Simulation summary

SiH(NMe2)3 adsorbed on bare θ-TaN(0001), ending in Ta, not dissociated, surface concentration 1.12E14 cm-2; rev-vdW-DF2 (remark: the surface is metastable, as it has a lower form; at best metastable, as a reacted form is lower in r2SCAN+rVV10); shortest N(adsorbate)-Ta(surface) bond length 2.29 Å